DFT results

optB88-vdW gives Ir6Zn3AlGa2 (Immm) (remark: doubtful: it includes the strain energy of another functional's geometry) an E_form of -0.41 eV/atom.

r²SCAN gives cubic PbZrF6 (No. 225) an E_form of -3.48 eV/atom.